Computed values

Formula & Space group & Case & Functional & Calculated band gap [eV] \\
\hline
NiAuSn6 & R-3, #148 & - & r2SCAN & 0.00 \\
Ta5W3 & R32, #155 & - & HSE06 & 0.00 \\
In4AlP2Sb3 & Imm2, #44 & (010) face, 8.8 Å thick film & PBEsol & 0.38 \\
CaLaAuZn & F-43m, #216 & (110) face, 5.2 Å thick film & HSE06 & 0.00 \\
HgBi2 & P-3m1, #164 & (10-10) face, 7.8 Å thick film & HSE06 & 0.00 \\
Zn2AlNO2 & Cmc21, #36 & - & PBEsol & 1.78 \\
Cr2Ga & I4/mmm, #139 & - & LDA & 0.00 \\
La2Y2Hf3 & Amm2, #38 & - & HSE06 & 0.00 \\